Simulation summary

| crystal | system | theory | remark | result |
|---|---|---|---|---|
| reaction AlH(Cp)* → Al(Cp)* + H* on Al-terminated Al3Ti(110) | - | harmonic transition-state theory on rev-vdW-DF2 | this method missed its lab check on barriers | log10 of the forward rate constant in s⁻¹ at 200 °C 9.3; log10 of the forward rate constant in s⁻¹ at 300 °C 10.0; log10 of the forward rate constant in s⁻¹ at 400 °C 10.6; log10 k<sub>b</sub> (s⁻¹ per site, unit coverages) at 300 °C 10.1 |
| isolated neutral F–Hf atom pair | lowest of the calculated electronic states | scalar-relativistic r2SCAN | - | highest occupied molecular orbital energy at a separation of 0.5 Å -4.81 eV; highest occupied molecular orbital energy at a separation of 0.6 Å -3.34 eV; highest occupied molecular orbital energy at a separation of 0.7 Å -2.16 eV; highest occupied molecular orbital energy at a separation of 0.8 Å -3.10 eV; highest occupied molecular orbital energy at a separation of 0.9 Å -3.03 eV; highest occupied molecular orbital energy at a separation of 1 Å -3.71 eV |
| corundum (Al<sub>2</sub>O<sub>3</sub>) | As atom occupying an O lattice site | DD-RSH-CAM | a further charge may be stable; this method missed its lab check | maximum stable charge state, q<sub>max</sub> 5 e; lowest stable charge state -1 e |
| amorphous In-Ga-Zn-O (In:Ga:Zn = 2:2:1) | Ga atom (bonded to 5 O at 1.86 to 2.06 Å) (the 3rd highest in coupling of 3 such), defect-free, melt-quenched sample 5 | DFT (r2SCAN) | such values missed their lab check; a learned potential made the glass; the sign means little, as η is near 1 | C_Q (e²qQ/h) of ⁷¹Ga -12.7 MHz; quadrupolar asymmetry parameter η<sub>Q</sub> 0.99 |
| sublimation 1/2 Al2(C7H10F6NO2)2(Me)4(s) → AlC9F6H16NO2(g) (C7H10F6NO2 has SMILES COCCNCC([O-])(C(F)(F)F)C(F)(F)F) | molecular solid, P21/c, 2 f.u. per primitive cell, assumed isostructural with the indium analogue | rev-vdW-DF2 | this method missed its lab check on differences between like compounds; this functional's sublimation energies depend on the pseudopotentials | magnitude of the static lattice energy (vibrations neglected) 109.2 kJ mol⁻¹; latent heat of sublimation at 298 K 102.3 kJ mol⁻¹ |
| O vacancy near the interface of the (001) face of monoclinic HfO<sub>2</sub> on amorphous SiO<sub>2</sub> | 3.4 Å from interface 1 on the m-HfO<sub>2</sub> side, 3-fold Hf-coordinated site | hybrid DFT (HSE06) | one site in one model; a metastable level; this method missed its lab check; includes rebonding | vertical charge-transition level from 0 to -1, measured from the m-HfO<sub>2</sub> valence-band maximum 6.13 eV; reorganisation energy released in charge state -1 after vertical charge transition from 0 0.69 eV; vertical charge-transition level from -1 to 0, measured from the m-HfO<sub>2</sub> valence-band maximum 3.95 eV; reorganisation energy released in charge state 0 after vertical charge transition from -1 1.50 eV; ΔQ (0/-1) 7.5 amu^½ Å |
| removal of a neutral PH<sub>3</sub> fragment from W(CO)<sub>5</sub>(PH<sub>3</sub>)⁺ in vacuum to leave W(CO)<sub>5</sub>⁺ | - | ωB97M-V//ωB97X-D3(BJ) | not checked against measurements; far from the other functionals | dissociation energy D_0 2.02 eV |
| gas-phase dissociative ionization e⁻ + Ir(MeCp) → Ir + MeCp⁺ + 2 e⁻ | - | r2SCAN-D4//ωB97X-D3(BJ) | not checked against measurements; includes a large, rough spin-orbit shift; a ground state's spin is unsure | thermodynamic energy threshold E<sub>thr</sub> at 0 K 10.84 eV |
| one Mo atom filling a single Sc vacancy in the top atomic layer of the Sc-terminated (010) facet of ScSi | axes c < a < b | r2SCAN+rVV10 on rescaled rev-vdW-DF2 geometries | the same calculation in rev-vdW-DF2 missed its lab check on pure metals | formation energy of substitutional Mo on the Sc site (referenced to the elemental solids) 1.97 eV |
| amorphous InGaZnO4 | In atom (bonded to 6 O; 3.61 Å from the defect) at an O vacancy (charge +2; the missing O was bonded to 3 In and 1 Ga; nearest metals In at 2.1 Å, Ga at 2.3 Å, In at 2.5 Å, In at 3.0 Å and Ga at 3.3 Å) | LAK on r2SCAN geometries | such values missed their lab check, which had only other elements; a learned potential made the glass; includes a lasting rearrangement of the glass | ¹¹⁵In NQCC (C_Q) 196 MHz |
| hydroxylated monoclinic HfO2(-111), with 2.3 terminal OH and 2.3 bridging OH per nm² | W atom (in F5W; bonded to 5 F, and to 2 O of the surface) of the adsorbed product of the step O-H* + WF6 → O-WF5* + HF, coverage 0.76 per nm² | HSE06 ΔSCF on r2SCAN+rVV10 geometries | its lab check passed, but had no case like this; its calibration, in a metal, may not carry over; the product may have lower forms; less sure, as electrons probably drifted into a level that the hole pulls down; functionals disagree widely; less sure for a transition metal in a compound | W 4f7/2 binding energy (referenced to the vacuum level of the adsorbate-free surface, calibrated to one measured line) 42.32 eV |
| a free-standing (10-10) film of 4 cation layers cut from wurtzite (P63mc) AlN | bare | HSE06 on r2SCAN+rVV10 geometries | not checked against measurements; the k-mesh can miss a band edge | EA (bulk band edge, mean of both faces) 1.08 eV |